Relaxed structures from a DFT study of N on Te's site at the Te core of the 30° Shockley partial in CdTe (F-43m)

They can include metastable forms and reference structures, such as a clean host or a free molecule. Learned potentials proposed many of the starting structures, and made any amorphous part.

The defect in the dipole's cell (Cd288NTe287, charge +3), relaxed in r2SCAN:
576
Lattice="24.8616 -22.7179 1.0841 23.4425 22.7179 -1.3517 0 0 18.5481" pbc="T T T"
Cd 33.168 11.863 -0.652
Cd 17.095 11.77 -0.552
Te 27.877 7.079 -0.455
Cd 22.47 7.984 -0.451
Cd 30.535 8.052 -0.526
Te 22.471 10.826 -0.487
Te 30.512 10.882 -0.542
Cd 25.149 11.788 -0.482
Te 17.134 14.625 -0.547
Te 25.183 14.629 -0.451
Cd 19.827 15.56 -0.463
Cd 27.856 15.598 -0.487
Cd 27.954 4.248 -0.364
Te 19.903 18.409 -0.375
Te 27.936 18.436 -0.396
Cd 22.597 19.374 -0.347
Cd 33.481 0.505 -0.148
Cd 31.1 -3.356 0.093
Cd 17.495 0.458 0.103
Te 36.631 -4.204 0.198
Cd 36.605 -7.086 0.315
Cd 14.994 -3.487 0.512
Cd 39.344 -3.381 0.611
Cd 12.372 -7.043 0.659
Te 9.723 -8.029 0.761
Te 12.318 -4.216 0.881
Cd 7.16 -3.293 0.905
Te 39.615 -0.505 0.926
Te 47.656 -0.502 0.904
Cd 44.996 0.461 0.942
Te 7.411 -0.468 1.11
Cd 4.741 0.483 1.143
Te 14.924 -0.658 1.281
Te 4.905 3.318 1.324
Cd 39.959 4.369 1.329
Cd 7.62 4.208 1.379
Te 7.664 7.064 1.446
Te 39.926 7.175 1.414
Cd 12.114 0.339 1.451
Te 12.929 3.15 1.503
Cd 10.344 8.016 1.533
Cd 37.244 0.749 1.568
Te 37.255 3.505 1.638
Cd 34.525 8.102 1.632
Cd 13.067 11.801 1.631
Cd 15.635 4.09 1.734
Te 15.715 6.959 1.712
Te 34.514 10.917 1.652
Te 31.885 7.1 1.788
Cd 18.396 7.943 1.806
Te 18.431 10.798 1.767
Te 26.513 10.871 1.833
Cd 21.114 11.759 1.826
Cd 29.182 11.853 1.78
Te 29.223 14.691 1.819
Te 21.256 3.289 1.912
Cd 31.927 4.277 1.867
Te 23.853 7.077 1.871
Cd 26.529 8.035 1.86
Te 21.162 14.608 1.851
Cd 23.844 15.572 1.867
Cd 26.613 19.39 1.926
Te 29.295 3.28 1.963
Cd 23.936 4.247 1.955
Te 23.931 18.416 1.958
Te 19.025 -0.571 2.236
Te 26.855 -0.503 2.174
Te 34.868 -0.505 2.184
Cd 21.648 0.492 2.155
Cd 29.513 0.454 2.16
Te 24.38 -4.274 2.372
Te 32.494 -4.267 2.429
Cd 27.057 -3.337 2.361
Te 21.736 -19.424 2.522
Cd 24.422 -18.46 2.454
Te 24.479 -15.622 2.535
Cd 27.164 -14.675 2.508
Te 27.18 -11.831 2.523
Cd 29.866 -10.896 2.536
Te 21.782 -8.048 2.546
Te 29.852 -8.047 2.486
Cd 24.462 -7.115 2.479
Cd 32.539 -7.127 2.539
Cd 19.089 -3.411 2.451
Cd 35.188 -3.373 2.479
Cd 19.174 -14.628 2.628
Te 35.242 -11.848 2.607
Cd 21.823 -10.885 2.572
Te 37.952 -8.049 2.649
Te 19.136 -11.802 2.674
Cd 16.461 -7.328 2.697
Te 16.498 -4.506 2.654
Cd 13.753 -10.908 2.85
Te 13.749 -8.085 2.9
Cd 40.651 -7.152 2.851
Te 40.713 -4.288 2.93
Cd 43.429 -3.367 3.027
Cd 8.442 -6.999 3.083
Cd 11.08 -2.648 3.12
Te 8.57 -4.163 3.185
N 11.143 -0.468 3.214
Te 43.625 -0.518 3.242
Cd 9.105 0.312 3.325
Cd 41.008 0.509 3.254
Te 3.411 -0.491 3.459
Cd 0.733 0.462 3.489
Te 41.195 3.316 3.633
Te 8.998 3.206 3.658
Cd 38.583 8.1 3.749
Cd 11.654 4.248 3.802
Te 11.7 7.073 3.863
Te 35.896 7.199 3.94
Cd 35.856 4.401 3.971
Cd 14.399 7.968 4.021
Te 14.413 10.826 3.958
Cd 33.166 11.853 3.977
Te 15.031 -0.703 4.072
Te 17.188 3.258 4.059
Te 19.798 7.055 4.134
Cd 30.532 8.047 4.108
Te 22.473 10.839 4.148
Te 30.509 10.877 4.091
Cd 17.097 11.766 4.079
Te 17.134 14.62 4.086
Cd 27.858 15.6 4.136
Te 33.28 3.311 4.192
Cd 19.881 4.227 4.211
Te 27.872 7.076 4.179
Cd 22.485 8.002 4.183
Cd 25.152 11.795 4.15
Te 25.184 14.635 4.181
Cd 19.828 15.554 4.169
Te 27.932 18.44 4.239
Te 25.282 3.285 4.29
Cd 27.945 4.246 4.272
Te 19.903 18.404 4.256
Cd 22.598 19.366 4.278
Cd 17.636 0.506 4.426
Te 22.884 -0.504 4.512
Te 30.865 -0.514 4.497
Cd 25.545 0.463 4.499
Cd 33.483 0.505 4.493
Cd 28.444 -18.469 4.74
Te 28.421 -4.273 4.692
Cd 31.103 -3.352 4.734
Cd 23.062 -3.339 4.702
Te 25.752 -19.418 4.763
Cd 20.442 -18.445 4.848
Te 28.503 -15.626 4.821
Cd 31.195 -14.689 4.845
Cd 25.835 -10.891 4.839
Te 25.808 -8.048 4.803
Cd 28.489 -7.118 4.797
Te 20.395 -4.297 4.801
Te 36.627 -4.209 4.835
Te 20.469 -15.613 4.941
Cd 23.153 -14.668 4.857
Te 23.153 -11.83 4.889
Te 31.217 -11.839 4.855
Cd 33.907 -10.909 4.929
Te 33.916 -8.045 4.867
Cd 20.449 -7.138 4.879
Cd 15.072 -3.535 4.868
Cd 12.253 0.262 4.918
Cd 17.807 -10.916 5.029
Cd 36.601 -7.092 4.951
Te 17.784 -8.088 5.063
Te 15.113 -11.798 5.165
Cd 12.385 -7.09 5.184
Te 12.366 -4.25 5.181
Cd 39.34 -3.384 5.248
Te 9.727 -8.038 5.381
Cd 7.158 -3.319 5.483
Te 47.644 -0.508 5.507
Te 39.612 -0.507 5.566
Cd 44.987 0.464 5.566
Te 7.574 -0.487 5.678
Cd 4.848 0.452 5.75
Cd 7.654 4.202 5.948
Te 13.007 2.984 6.002
Te 4.947 3.292 5.962
Cd 39.956 4.367 5.969
Te 7.68 7.053 6.071
Te 39.924 7.173 6.055
Cd 37.242 0.747 6.209
Cd 10.373 7.974 6.206
Te 37.253 3.504 6.278
Cd 15.649 4.059 6.292
Te 15.722 6.933 6.344
Cd 34.531 8.115 6.266
Te 34.525 10.933 6.284
Cd 13.066 11.794 6.263
Te 31.89 7.105 6.423
Cd 18.396 7.939 6.441
Te 18.428 10.794 6.402
Cd 29.157 11.801 6.416
Cd 31.928 4.282 6.503
Te 23.837 7.053 6.505
Cd 26.512 8.007 6.497
Te 26.488 10.842 6.469
Cd 21.111 11.756 6.465
Te 21.157 14.606 6.487
Te 29.165 14.635 6.455
Cd 23.84 15.568 6.502
Te 21.223 3.271 6.56
Te 29.296 3.283 6.597
Cd 23.912 4.218 6.597
Te 23.919 18.412 6.591
Cd 26.597 19.389 6.56
Te 18.799 -0.548 6.797
Te 26.866 -0.504 6.832
Te 34.866 -0.506 6.826
Cd 21.487 0.45 6.777
Cd 29.522 0.459 6.808
Te 24.394 -4.275 7.031
Cd 27.07 -3.338 7.008
Cd 24.422 -18.46 7.082
Cd 27.157 -14.671 7.131
Te 29.85 -8.044 7.122
Cd 24.47 -7.116 7.127
Te 32.494 -4.265 7.068
Cd 19.009 -3.403 7.098
Cd 35.189 -3.374 7.117
Te 21.736 -19.423 7.159
Te 24.474 -15.622 7.171
Te 27.176 -11.828 7.158
Cd 21.829 -10.887 7.218
Cd 29.861 -10.893 7.162
Te 21.793 -8.052 7.202
Cd 32.537 -7.125 7.171
Cd 19.176 -14.646 7.278
Te 35.25 -11.882 7.253
Te 19.15 -11.822 7.341
Te 37.952 -8.056 7.283
Cd 16.392 -7.095 7.342
Te 16.319 -4.246 7.294
Cd 13.755 -10.84 7.479
Te 13.715 -8.007 7.52
Cd 40.65 -7.156 7.484
Te 40.714 -4.291 7.564
Cd 11.137 -3.524 7.619
Te 11.565 -0.666 7.604
Cd 8.388 -7.13 7.718
Cd 43.43 -3.368 7.658
Te 8.431 -4.297 7.807
Te 43.627 -0.519 7.872
Cd 41.011 0.511 7.891
Te 3.38 -0.489 8.015
Cd 0.704 0.463 8.084
Cd 8.619 0.537 8.098
Te 9.013 3.302 8.314
Te 41.195 3.319 8.273
Cd 11.797 4.017 8.376
Cd 38.579 8.12 8.379
Te 11.73 6.911 8.49
Cd 35.853 4.408 8.608
Te 35.895 7.208 8.578
Cd 14.38 7.95 8.641
Te 14.407 10.81 8.588
Cd 33.155 11.809 8.618
Te 14.139 -0.557 8.743
Te 17.109 3.296 8.736
Cd 30.525 8.025 8.747
Te 30.495 10.852 8.731
Cd 17.09 11.762 8.712
Te 17.13 14.617 8.72
Te 33.278 3.313 8.83
Te 19.793 7.058 8.774
Te 27.864 7.062 8.817
Cd 22.487 7.992 8.82
Te 22.467 10.83 8.785
Cd 25.146 11.783 8.79
Te 25.165 14.623 8.821
Cd 19.823 15.556 8.804
Cd 27.838 15.582 8.782
Te 25.275 3.276 8.925
Cd 19.84 4.233 8.852
Cd 27.939 4.233 8.908
Te 19.899 18.406 8.892
Te 27.896 18.422 8.875
Cd 22.594 19.37 8.915
Te 22.811 -0.496 9.124
Te 30.865 -0.514 9.144
Cd 25.488 0.451 9.122
Cd 33.483 0.508 9.135
Cd 17.917 0.68 9.133
Te 28.421 -4.273 9.342
Cd 23.035 -3.326 9.331
Te 25.751 -19.42 9.389
Cd 28.44 -18.466 9.351
Te 28.499 -15.625 9.44
Cd 31.183 -14.679 9.447
Cd 28.493 -7.119 9.439
Te 20.361 -4.278 9.417
Cd 31.104 -3.352 9.376
Cd 20.442 -18.443 9.489
Cd 23.154 -14.665 9.497
Te 23.155 -11.827 9.538
Te 31.219 -11.831 9.477
Cd 25.837 -10.89 9.48
Cd 33.907 -10.895 9.549
Te 25.81 -8.047 9.452
Te 33.919 -8.036 9.497
Cd 20.43 -7.122 9.511
Te 36.632 -4.209 9.47
Cd 14.794 -3.3 9.531
Te 20.472 -15.612 9.594
Cd 17.788 -10.863 9.648
Te 17.747 -8.028 9.646
Cd 36.607 -7.092 9.586
Te 15.103 -11.775 9.788
Cd 12.372 -7.193 9.893
Cd 39.345 -3.384 9.883
Te 9.697 -8.087 10.03
Te 12.257 -4.366 10.046
Te 47.654 -0.505 10.133
Cd 7.129 -3.362 10.152
Te 39.616 -0.507 10.201
Cd 44.993 0.454 10.197
Te 7.318 -0.514 10.34
Cd 4.65 0.481 10.364
Te 4.907 3.31 10.591
Cd 7.594 4.275 10.607
Cd 39.957 4.386 10.604
Te 7.664 7.11 10.688
Te 39.92 7.194 10.69
Cd 37.25 0.758 10.844
Te 13.105 3.222 10.844
Cd 10.377 7.979 10.764
Te 37.256 3.515 10.914
Cd 34.526 8.105 10.91
Te 34.522 10.921 10.93
Cd 13.072 11.794 10.895
Te 15.758 7.049 10.99
Te 18.443 10.839 11.042
Cd 15.761 4.209 11.093
Cd 31.921 4.273 11.143
Te 23.839 7.057 11.146
Te 31.886 7.096 11.064
Cd 18.442 7.995 11.092
Cd 26.515 8.005 11.136
Te 26.487 10.84 11.108
Cd 21.129 11.778 11.103
Cd 29.156 11.797 11.056
Te 21.159 14.622 11.125
Te 29.158 14.631 11.097
Cd 23.841 15.577 11.144
Te 21.225 3.28 11.185
Te 29.286 3.277 11.237
Cd 23.911 4.223 11.229
Te 23.912 18.42 11.231
Cd 26.591 19.395 11.208
Cd 13.395 0.406 11.311
Cd 21.481 0.456 11.439
Cd 29.487 0.451 11.441
Te 18.786 -0.5 11.501
Te 26.824 -0.504 11.461
Te 34.877 -0.502 11.461
Cd 27.043 -3.337 11.646
Cd 24.422 -18.462 11.712
Te 24.36 -4.264 11.665
Te 32.502 -4.265 11.705
Cd 18.953 -3.365 11.692
Te 21.74 -19.433 11.791
Te 24.484 -15.626 11.802
Cd 27.167 -14.675 11.763
Te 27.187 -11.833 11.791
Cd 29.87 -10.897 11.795
Te 21.768 -8.028 11.84
Te 29.861 -8.048 11.757
Cd 24.451 -7.106 11.762
Cd 32.545 -7.125 11.808
Te 16.267 -4.217 11.818
Cd 35.196 -3.371 11.753
Cd 19.166 -14.603 11.913
Te 35.254 -11.877 11.861
Cd 21.816 -10.866 11.855
Te 37.955 -8.055 11.918
Cd 16.383 -7.06 11.945
Te 19.127 -11.775 11.969
Cd 13.761 -10.88 12.135
Cd 40.654 -7.154 12.122
Te 13.739 -8.053 12.202
Te 40.716 -4.289 12.201
Cd 43.432 -3.366 12.298
Cd 8.384 -7.141 12.365
Cd 11.013 -3.298 12.412
Te 8.384 -4.309 12.481
Te 43.635 -0.518 12.51
Cd 41.017 0.51 12.523
Te 3.343 -0.483 12.696
Te 11.101 -0.486 12.692
Cd 0.674 0.463 12.739
Cd 8.507 0.59 12.674
Te 41.197 3.319 12.899
Te 8.929 3.375 12.944
Cd 38.585 8.126 13.028
Cd 11.667 4.252 13.073
Te 11.698 7.089 13.129
Cd 35.857 4.412 13.248
Te 35.9 7.211 13.22
Te 14.413 10.846 13.235
Cd 14.398 7.989 13.304
Cd 33.166 11.835 13.26
Te 17.219 3.314 13.407
Te 19.816 7.081 13.419
Cd 30.526 8.034 13.386
Te 22.477 10.847 13.426
Te 30.506 10.863 13.369
Cd 17.1 11.778 13.36
Cd 25.155 11.795 13.43
Te 17.135 14.632 13.363
Cd 19.829 15.562 13.448
Cd 27.842 15.595 13.425
Te 33.282 3.316 13.467
Cd 27.93 4.233 13.548
Cd 19.907 4.254 13.507
Te 27.866 7.065 13.457
Cd 22.502 8.012 13.464
Te 25.17 14.633 13.46
Te 19.901 18.411 13.534
Te 27.892 18.432 13.523
Te 25.264 3.277 13.565
Cd 22.596 19.374 13.561
Te 14.889 -0.485 13.661
Te 22.775 -0.489 13.792
Te 30.866 -0.514 13.764
Cd 25.458 0.45 13.765
Cd 17.493 0.532 13.849
Cd 33.483 0.509 13.764
Te 25.734 -19.418 14.028
Cd 28.417 -18.452 13.994
Te 28.422 -4.278 13.964
Te 20.292 -4.237 14.044
Cd 31.103 -3.352 14.006
Cd 22.982 -3.323 13.964
Cd 20.445 -18.446 14.115
Te 28.501 -15.613 14.08
Cd 23.162 -14.669 14.126
Cd 31.188 -14.667 14.101
Te 31.222 -11.822 14.119
Cd 25.844 -10.893 14.109
Te 25.813 -8.051 14.071
Te 33.924 -8.043 14.132
Cd 20.403 -7.082 14.149
Cd 28.496 -7.124 14.069
Te 36.635 -4.208 14.108
Te 20.478 -15.614 14.205
Te 23.162 -11.831 14.155
Cd 33.917 -10.907 14.175
Cd 36.609 -7.091 14.221
Cd 14.976 -3.278 14.185
Cd 17.775 -10.804 14.286
Te 17.71 -7.963 14.29
Te 15.109 -11.769 14.454
Cd 12.393 -7.128 14.536
Cd 39.348 -3.382 14.521
Te 9.724 -8.058 14.672
Te 12.384 -4.299 14.655
Cd 7.112 -3.307 14.817
Te 39.623 -0.505 14.838
Te 47.647 -0.501 14.796
Cd 44.988 0.461 14.843
Te 7.291 -0.471 14.994
Cd 12.563 0.47 15.023
Cd 4.633 0.491 15.054
Te 4.875 3.324 15.234
Cd 39.961 4.366 15.237
Cd 7.562 4.284 15.268
Te 39.93 7.173 15.321
Te 12.99 3.269 15.409
Te 7.652 7.12 15.351
Cd 37.249 0.747 15.478
Te 37.257 3.504 15.549
Cd 10.35 8.024 15.452
Cd 34.532 8.124 15.547
Cd 13.07 11.811 15.543
Te 15.735 6.999 15.637
Te 34.529 10.942 15.573
Cd 15.708 4.136 15.655
Te 31.892 7.109 15.701
Cd 18.417 7.967 15.729
Te 18.438 10.818 15.683
Te 26.496 10.849 15.746
Cd 21.121 11.769 15.744
Cd 29.165 11.813 15.691
Te 29.178 14.647 15.731
Te 21.233 3.281 15.85
Cd 31.927 4.286 15.777
Te 23.843 7.058 15.788
Cd 26.517 8.014 15.775
Te 21.161 14.616 15.767
Cd 23.843 15.576 15.786
Te 29.295 3.283 15.87
Cd 23.918 4.223 15.883
Te 23.916 18.419 15.875
Cd 26.594 19.396 15.859
Te 26.856 -0.507 16.069
Te 34.872 -0.505 16.093
Cd 21.406 0.456 16.107
Cd 29.512 0.458 16.066
Te 18.713 -0.477 16.222
Te 24.369 -4.274 16.267
Te 32.498 -4.268 16.338
Cd 27.048 -3.342 16.267
Te 21.733 -19.424 16.428
Cd 24.417 -18.457 16.355
Te 24.483 -15.62 16.44
Cd 27.167 -14.671 16.406
Te 27.185 -11.829 16.43
Cd 29.871 -10.898 16.441
Te 21.781 -8.044 16.438
Te 29.857 -8.048 16.395
Cd 24.461 -7.113 16.384
Cd 32.543 -7.128 16.439
Cd 35.192 -3.373 16.388
Cd 18.967 -3.314 16.382
Cd 19.178 -14.632 16.53
Te 35.246 -11.84 16.518
Cd 21.83 -10.88 16.475
Te 19.146 -11.806 16.559
Te 37.955 -8.041 16.56
Cd 16.365 -7.003 16.622
Te 16.266 -4.147 16.595
Cd 13.759 -10.827 16.785
Cd 40.655 -7.147 16.764
Te 40.718 -4.283 16.841
Te 13.723 -7.996 16.871
Cd 43.434 -3.363 16.939
Cd 8.397 -7.091 16.996
Cd 11.136 -3.343 17.034
Te 8.451 -4.264 17.104
Te 43.637 -0.515 17.157
Cd 41.018 0.509 17.166
Cd 8.671 0.464 17.299
Te 3.347 -0.484 17.382
Te 11.345 -0.512 17.357
Cd 0.681 0.467 17.4
Te 41.199 3.318 17.542
Te 8.917 3.299 17.563
Cd 11.623 4.197 17.734
Cd 38.584 8.097 17.652
Te 11.689 7.049 17.773
Cd 35.855 4.401 17.88
Te 35.896 7.2 17.852
Cd 14.378 7.976 17.938
Te 14.408 10.833 17.871
Te 17.113 3.198 18.034
Te 33.278 3.311 18.102
Cd 19.811 4.185 18.137
Te 19.784 7.025 18.053
Te 25.294 3.284 18.203
Te 22.868 -0.505 18.367
Te 30.864 -0.517 18.402
Cd 25.529 0.458 18.377
Te 20.375 -4.296 18.646
Te 28.416 -4.275 18.597
Cd 23.04 -3.337 18.59
Te 25.731 -19.414 18.671
Cd 28.416 -18.449 18.65
Te 28.494 -15.61 18.729
Cd 25.84 -10.893 18.75
Te 25.808 -8.049 18.708
Cd 28.491 -7.122 18.707
Cd 20.445 -18.441 18.758
Te 20.474 -15.608 18.847
Cd 23.161 -14.667 18.766
Cd 31.185 -14.677 18.77
Te 23.156 -11.828 18.795
Te 31.217 -11.827 18.769
Cd 33.902 -10.885 18.83
Te 33.917 -8.027 18.775
Cd 20.442 -7.135 18.768
Cd 17.804 -10.902 18.887
Te 17.77 -8.072 18.857
Te 15.117 -11.802 19.066
